compound & symmetry & case & method & remark & highest phonon wavenumber at q = 0 (without LO–TO splitting) [cm-1] \\
\hline
trigonal Gd₃SeTe₂ & No. 164 & - & hybrid DFT (HSE06) & not the ground state; without LO-TO splitting & 187 \\
SiSn & I212121 & - & PET-OMAD-S (machine-learned potential) & without LO-TO splitting & 437 \\
Ba2SnPbO6 & C2/m & +2% uniaxial strain along [100], other dimensions held & DFT (r2SCAN) & without LO-TO splitting & 667 \\
orthorhombic Cu₂HgSe₂SnTe₂ & No. 42 & -0.5% strain applied along the [010] axis & DFT (r2SCAN) & without LO-TO splitting & 209 \\
A15 Mo₃Sn & No. 223 & -2% (001) biaxial strain & DFT (PBEsol) & without LO-TO splitting & 266 \\
NiZrF6 & Fm-3m & +0.75% biaxial strain in the (001) plane & PET-OMat-S (machine-learned potential) & without LO-TO splitting & 644 \\
hexagonal CSScY & No. 186 & - & PET-MAD-S 1.6 (machine-learned potential) & without LO-TO splitting & 584 \\
rhombohedral Cd₃STe₃Zn & No. 160 & - & DFT (PBEsol) & without LO-TO splitting & 268 \\